First-principles data

Crystal; Symmetry; System; Theory; Remark; Result
2H-tungsten(IV) sulfide; P6_3/mmc; V(S)-C(S) pair, 2H polytype, at the measured lattice, charge 0, C3v symmetry, local vibrational mode: the highest of 2, 2-fold degenerate; HSE06; -; harmonic wavenumber 794 cm-1
atomic Si adsorbed on Si-terminated Mo3Si(110) precovered with 8.9 C per nm²; -; A = 1.35 nm²; optB88-vdW//rev-vdW-DF2; "the same calculation in rev-vdW-DF2 missed its lab check on clean surfaces; the surface itself rearranges; the layer rearranges into a higher form than its reference, and a lower one may exist; an adsorbed atom has sunk below the surface; an adsorbed state may be short-lived; may include a further rebuilding of the surface"; "ΔE_form (ref. SiH4(g) and H2(g)) 0.48 eV; change in adsorption energy relative to the clean surface (positive = weaker binding) 0.87 eV"
the gas-phase silylation MoO2Br2 + Si2Cl6 → MoO2(SiCl3)Br + SiBrCl3; -; -; ωB97M-V//ωB97X-D3(BJ); "not checked against measurements; a species has a lower, rearranged form"; "heat of reaction ΔH at 298 K 28.9 kJ mol⁻¹; molar Gibbs energy change on reaction at 100 °C and a pressure of 1 bar 23.1 kJ mol⁻¹; molar Gibbs energy change on reaction at 200 °C and a pressure of 1 bar 21.6 kJ mol⁻¹; molar Gibbs energy change on reaction at 300 °C and a pressure of 1 bar 20.1 kJ mol⁻¹; molar Gibbs energy change on reaction at 400 °C and a pressure of 1 bar 18.6 kJ mol⁻¹"
bare monoclinic-phase HfO2 (-111) substrate; -; "C atom (in C2H6N; bonded to 3 H and N; one of 2 alike) of the adsorbed product of the step Sn(NMe2)4 → Sn(NMe2)3* + NMe2*, areal coverage of 0.76 per square nanometer"; HSE06 ΔSCF on r2SCAN+rVV10 geometries; "its lab check passed, but had no case like this; the product may have lower forms"; C 1s BE (vs. E_vac of the adsorbate-free surface, one-point calibration to experiment) 289.98 eV
gas-phase EI fragmentation pathway BCl2(NiPr2) + e⁻ → [BCl2]⁺ + NiPr2 + 2e⁻; -; -; PBE0-D3(BJ)//ωB97X-D3(BJ); not checked against measurements; minimum energy thermochemically required for the reaction at 0 K 12.48 eV
β-Si3N4(0001) with 6.0 NH2 and 6.0 NH per nm²; -; "band of the symmetric Si-N stretch of NH bonded to two Si (mixed with the rock of CH3 bonded to Si; symmetric Si-C stretch of CH3 bonded to Si; one mode per cell) at the reacting site after the step N-H* + SiMe3Cl → N-SiMe2Cl* + CH4, 1.5 nm² cell"; PBEsol; the product may have lower forms; average interatomic distance in the bonds that stretch 1.722 Å
substitutional Pd at the Ni site 2.1 Å below the Al/Ni-terminated NiAl(110) surface; -; -; BEEF-vdW on rescaled rev-vdW-DF2 geometries; the same calculation in rev-vdW-DF2 missed its lab check on pure metals; "E_sub (Pd from Pd(s), Ni to FM Ni(s)) -0.16 eV; impurity segregation energy, E(this site) − E(same site type 4.2 Å deep) -0.07 eV"
bare W(110); -; "band of the C-C stretch of CH bonded to two C and Ru (the lower in wavenumber of 2 such; one mode per cell) at the reacting site after the step RuCp2 → Ru(C5H5)* + C5H5*, 1.1 nm² cell"; r2SCAN+rVV10; "such values missed their lab check in r2SCAN+rVV10; the product may have lower forms"; "harmonic wavenumber 1131 cm-1; harmonic vibrational frequency upon H-to-D isotopic substitution 1073 cm-1"
amorphous In-Zn oxide (In:Zn = 1:2); -; "Zn atom (with a share of the trapped electrons; neighbours O at 1.98, 2.03 and 2.04 Å; nearest metal Zn at 2.35 Å; 2.24 Å from the defect) at interstitial H (charge -1; as a hydroxyl; nearest metals Zn at 2.2 Å, In at 2.5 Å, Zn at 2.5 Å, Zn at 2.6 Å and Zn at 2.7 Å)"; r2SCAN; "a learned potential made the glass; it may ionize in a larger cell; metals trap two of the electrons, and in HSE06 such forms are almost never as stable as charge +1; includes a lasting rearrangement of the glass"; number of s electrons gained within the atom's sphere on introducing the defect 0.06
α-cristobalite SiO2(101) terminated by 4.9 non-geminal single silanol groups per nm²; -; "reaction O-WCl4* + ZnEt2 → O-WEtCl3* + ZnEtCl (ligand swap with a co-reactant; following O-H* + WCl5 → O-WCl4* + HCl; the grafted W is bonded to one O and one OH of the surface), surface supercell of 1.63 nm²"; r2SCAN+rVV10; -; "zero-point vibrational energy (ZPVE) correction to the barrier height, measured from the adsorbed state -0.04 eV; ΔZPE of the transition state relative to the separated reactants -0.03 eV; ΔE_ZPE of adsorption, prior to reaction 0.01 eV; change in the reaction energy on including ZPE, for separated reactants going to separated products -0.01 eV"
aqueous cleavage of the Sn-O bond of Sn(OH)3-OIn(OH)2(H2O) (a cluster model of an oxide of In, Ga, Zn or Sn, such as IGZO or ITO) by acid hydrolysis with H3O⁺; -; 3 additional explicit water molecules, 1 M etchant, hydrolysis; ωB97M-V/C-PCM//B3LYP-D4; "this method missed its lab check; the metal has fewer neighbors than in many solids, so may react far more easily than its film; the metal may hold too few waters; ωB97M-V's barriers on metals are below measured ones; forms with a further bridge, which can be much lower, were left out"; "activation free energy at 25 °C (largest rise from the reactants or any earlier minimum) 53.6 kJ mol⁻¹; common logarithm of the transition-state theory (TST) rate per bond per second in 1 molar etchant at 25 °C 3.4"
CoCp2 adsorbed on Co/Si-terminated CoSi(100) precovered with 10.2 H per nm²; -; 1.56 nm² cell; optB88-vdW//rev-vdW-DF2; "the same calculation in rev-vdW-DF2 missed its lab check on clean surfaces; includes a transfer of charge that depends on the cell, and is probably overstated; it binds differently on the clean surface"; change in adsorption energy relative to the clean surface (positive = weaker binding) 0.08 eV